{"formula": "C15 Cr2Nb", "case": "Ir_Cr, substitution level 1/16", "xc": "DFT-PBEsol", "substitution energy [eV]": -0.79}
{"formula": "Ga2PdPt3Y2", "sg": "P3m1", "case": "neutral V_Pt (next to 3 Ga, 4 Pt and 4 Y), 32-atom supercell", "xc": "DFT (LDA)", "electronic density of states near the Fermi level (within about 0.4 eV) [states/eV per atom]": 0.501}
{"formula": "SrLa2S2F4", "sg": "I4/mmm", "case": "(100) surface, 6.0 Å film", "xc": "HISS", "electron affinity [eV]": 2.59}
{"formula": "AlPS4", "sg": "C2/m", "xc": "r²SCAN+D3(BJ)", "electron band mass [m_0]": 0.59}
{"formula": "AuGa2Se4", "sg": "P-42m", "xc": "DFT-PBEsol", "electronic density of states near the Fermi level (within about 0.4 eV) [states/eV per atom]": 0.432}
{"formula": "BiSn2Cu3", "sg": "P6_3/mmc", "case": "(10-10) surface, 3.6 Å thick film", "xc": "DFT (r2SCAN)", "surface energy σ [J m-2]": 0.52}
{"formula": "Al4AuCuSc6", "sg": "I4/mmm", "xc": "r²SCAN-L", "volume per atom [Å³/atom]": 18.8}
{"formula": "Al5Ga2InP8", "sg": "Pm", "case": "neutral Al_Ga (site 1 of 2), 32-atom supercell", "xc": "hybrid DFT (HSE06)", "calculated largest spacing between adjacent energy levels near the Fermi level [eV]": 2.307, "calculated occupied-unoccupied gap [eV]": 2.307}